Hf2Co3Fe (R-3m) was studied in PBEsol+DMFT, where its calculated electronic band gap equals 0.00 eV. CuAg2N (C2/m) was studied in HSE, where its calculated electronic band gap equals 0.00 eV. Within rVV10, Ta2SnS6 (C2/m) is found to have a calculated electronic band gap of 0.00 eV. chalcopyrite CdGeAs2 was studied in HSE, where its calculated electronic band gap equals 0.47 eV. In experiments on CdGeAs2 (I-42d), the band gap is 0.54 eV (298 K). HfTi2S6 (C2/m) (on the lattice of HfZr2S6) was studied in HSE06+D3(BJ), where its calculated electronic band gap equals 1.25 eV. Li2TlGaSe4 (I-42m) ([001], [110] shear strain component = +1.5%) was studied in GGA-PBEsol, where its calculated electronic band gap equals 0.70 eV. Within HSE, Y4Ir3Au (P4/mmm) (at 1.5 GPa) is found to have a calculated electronic band gap of 0.00 eV. Mg2RuFeO6 (R3) (R3-type order, 23% pairs of dissimilar atoms) was studied in r²SCAN (remark: doubtful), where its calculated electronic band gap equals 0.99 eV. Sc4InSnC2 (P-6m2) (using the Ti4InSnC2 cell parameters) was studied in DFT-LDA, where its calculated electronic band gap equals 0.00 eV. Within HSE03, SrAg2 (P6/mmm) is found to have a calculated electronic band gap of 0.00 eV. Within vdW-DF2, Ti3CrCN (Amm2) (on the lattice of Ti3MoCN) is found to have a calculated electronic band gap of 0.00 eV. Within HSE, CoNi7 (P-6m2) is found to have a calculated electronic band gap of 0.00 eV. Within DFT-LDA, Hf5C4O (Immm) is found to have a calculated electronic band gap of 0.00 eV. ordered Ni3Sn0.25Si0.75 (P4/mmm) was studied in HSE, where its calculated electronic band gap equals 0.00 eV. NaCl-type HgSe (at 3 GPa) was studied in DFT-LDA, where its calculated electronic band gap equals 0.00 eV. Experiment gives HgSe (F-43m) at ambient pressure a band gap of 0.0 eV (zero-gap material). Within r2SCAN+D3(BJ), ZrSn2Se6 (P-31c) is found to have a calculated electronic band gap of 0.32 eV.